First-principles data

Within HSE06 ΔSCF on r2SCAN+rVV10 geometries, a C atom (bonded to N and 3 C; one of 2 alike) of intact adsorbed SiH2(NHtBu)2 on pristine monoclinic HfO₂(-111) (adsorbate coverage of 0.76 per nm²) (remark: its lab check passed, but had no case like this; at best metastable, as a reacted form is lower) is found to have a binding energy Eb of the carbon 1s level with respect to the vacuum level of the surface without adsorbates (calibrated to one measured line) of 291.29 eV.

Within harmonic transition-state theory on rev-vdW-DF2, the reaction Ir(EtCp)(cod)* → Ir(EtCp)* + cod* on Ir(111) precovered with 5.6 NH per nm² (1.61 nm² cell, cod: 1,5-cyclooctadiene) (remark: this method missed its lab check on clean surfaces' barriers; the layer has a lower arrangement that the search missed; the search may have missed a lower arrangement of the layer; the path may rise further; only an estimate, as no saddle converged; may be too fast, as any rise to the separated fragments isn't counted; DFT didn't follow the whole path) is found to have a log10 of the forward rate constant in s⁻¹ at 200 °C of -11.6, a log10 of the forward rate constant in s⁻¹ at 300 °C of -7.1, a log10 of the forward rate constant in s⁻¹ at 400 °C of -4.0 and a base-10 logarithm of the reaction probability per incident gas molecule at 300 °C, if not blocked by the layer of -16.2.

Within binary-encounter-Bethe (BEB) theory on G0W0 levels//ωB97X-D3(BJ), gaseous Sn(tBu)(NMe2) (name: (tert-butyl)(dimethylamido)tin) (remark: not checked against measurements) is found to have a σ_ion (total, electron impact, 8 eV) of 0.106 Å², a σ_ion (total, electron impact, 10 eV) of 1.05 Å², a σ_ion (total, electron impact, 12 eV) of 2.30 Å², a σ_ion (total, electron impact, 15 eV) of 5.05 Å², a σ_ion (total, electron impact, 20 eV) of 10.9 Å² and a σ_ion (total, electron impact, 30 eV) of 18.9 Å².

Within r2SCAN+rVV10, the ligand transfer O* + CF4 → O-CF3* + F*, which hands F to a top Si atom (originally bonded to 4 O) on amorphous SiO₂ at a free-OH density of 1.4 nm⁻² (simulation cell with a 1.45 nm² cross-section parallel to the surface) (remark: not checked against measurements; a lower path may exist; one patch of a glass that a learned potential made; the site is in a strained three-membered ring; the surface is metastable, as it has a lower form) is found to have an activation energy Ea, referenced to the adsorbed state of 3.10 eV, an ETS relative to the separated reactants of 2.77 eV, a reverse activation barrier, Ea,rev of 3.82 eV and an overall energy barrier (largest energy rise from any state to any later state) of 3.10 eV.